Calculated properties

ordered Sn0.5Ge0.125Si0.375 [Pmm2]; DFT (PBEsol); volume 27.2 Å³ per atom
HfNbFe4 [F-43m]; SevenNet-0 (machine-learned potential); longitudinal speed of sound in a polycrystal 4.688 km/s; transverse speed of sound in a polycrystal 2.273 km/s; elastic Debye temperature 317.0 K